Calculated properties

HSE06+rVV10 on r²SCAN+rVV10 geometries gives one Ti atom on free-standing single-layer h-BN with a tetravacancy (one N and its three neighbours) having 6 H-terminated rim atoms, one H each (remark: not checked against measurements) a barrier to pass through the sheet from where it lands of 1.18 eV.
ωB97M-V//r²SCAN+rVV10 predicts that the reaction NH3(g) + CH3* → NH2* + CH4(g) (exchange with a surface group; the molecule's H atom bonds to the surface group's C atom, and the rest of the molecule stays on the surface) at a surface Ga atom on otherwise H-terminated GaN(0001) under +1.5% in-plane strain (H on 3 of every 4 surface atoms, including a neighbouring Ga, 1.08 nm² slab cell) (remark: not checked against measurements) has an adsorption energy before reaction (negative if bound) of -1.96 eV, a reaction energy (from the separated reactants to the separated products) of -0.61 eV, a reaction energy (from the separated reactants to the adsorbed products, before desorption) of -0.67 eV and a desorption energy of the gaseous product of 0.07 eV.
LAK on r²SCAN geometries gives an In atom (neighbours O at 2.03, 2.06, 2.10 and 2.13 Å; nearest metal Zn at 3.08 Å; 2.5 Å from the defect) at an O vacancy (charge +1; the missing O was bonded to 1 In, 1 Ga and 2 Zn; nearest metals Ga at 1.8 Å, Zn at 2.0 Å, In at 2.5 Å, Zn at 2.6 Å and Ga at 3.2 Å) in a-InGaZnO (In:Ga:Zn = 1:1:4) (remark: a learned potential made the glass; this form is never the stable one in HSE06) a net s spin on the atom (in its PAW sphere) of 0.001 electrons, a net p spin on the atom (in its PAW sphere) of 0.001 electrons and a net d spin on the atom (in its PAW sphere) of 0.002 electrons.
r²SCAN ΔSCF gives an O atom (of a hydroxyl; neighbours Ga at 1.92 Å (which has 5 O), Zn at 1.98 Å (5 O); H at 0.983 Å; 0.98 Å from the defect) at interstitial H (charge -1; as a hydroxyl; nearest metals Ga at 2.4 Å, Ga at 2.4 Å, Zn at 2.6 Å, Zn at 3.1 Å and Zn at 3.1 Å) in InGaZnO4 with an amorphous structure (remark: a learned potential made the glass; metals trap two of the electrons, and in HSE06 such forms are almost never as stable as charge +1; includes a lasting rearrangement of the glass; without the cell's charged background, about 0.2 eV higher per unit of positive charge) a core-level O 1s binding-energy shift (relative to its element's mean in the defect-free film) of 0.32 eV.